Q: What does TASK give for a 2D sheet of beta-Cl3Tc (1 layer)?
A: The electron work function is 5.51 eV.